r²SCAN+rVV10 predicts that the reaction [C8H18O3P]* + Ru(tmm)(CO)3 → [C8H18O3P]Ru(tmm)(CO)2* + CO (Ru(tmm)(CO)3 = tricarbonyl(trimethylenemethane)ruthenium) at a full inhibitor layer of octylphosphonic acid (bound by OctPO3H2 + OH* → PC8H18O3* + H2O; 4.1 per nm²), less one molecule per cell, on a-SiO2 (4.1 OH/nm²) (1.45 nm² of surface per supercell) (remark: an unconfirmed saddle; one patch of a glass that a learned potential made; the reference layer relaxed to a lower form; the slab has a lower form) has a reacting Ru···O separation at the transition state of 2.87 Å and a reacting Ru···C separation at the transition state of 2.92 Å.